## HfZrV2Si2Ge2 (Pmm2), 2 + 2 superlattice
rVV10 results
remark: doubtful: it includes the strain energy of another functional's geometry
E_f: -0.19 eV/atom